With HSE06, we obtain for BaYNi₂Si₂ in P4mm, #99 (remark: doubtful: it relaxed to a cell whose proportions differ from the given one's by over 8%) a theoretical energy band gap of 0.00 eV.

Calculations on PbTa2O6 in P4/mmm (+1.5% uniaxial strain along [001]) with HSE06 yield a theoretical energy band gap of 3.18 eV.